Simulation summary

formula; space group; method; remark; net spin moment [μB/atom]
Sc4HfN5; I4/m; r2SCAN; -; 0.0
vanadyl phosphate; P4/nmm; r2SCAN; -; 0.0
BaSrO2; R-3m; HSE06; -; 0.0
V3C; Cmcm; r2SCAN; -; 0.0
Ni5Ge2; P63cm; PBEsol; -; 0.0
HgAg2SiSeS3; Cm; r2SCAN; -; 0.0
Zn2SrAs2; P-3m1; HSE06; -; 0.0
magnesium dimolybdate; P21/c; r2SCAN+U; -; 0.0
GaAg3Mg2; P2/m; BEEF-vdW; -; 0.0
Hf4C3N; R-3m; r2SCAN+rVV10; -; 0.0
alpha-zinc pyrovanadate; -; r2SCAN+rVV10; -; 0.0
Ti5LiTe10; P-1; r2SCAN+rVV10; -; 0.0
Cu2Nb3; I4/mmm; PBEsol; -; 0.0
NbCu2NaS4; Ama2; r2SCAN; -; 0.0
ordered Mg0.5Zn0.5O; P3m1; r2SCAN; -; 0.0
NdBrF2; P21/m; r2SCAN+rVV10; 4f moments left out; 0.0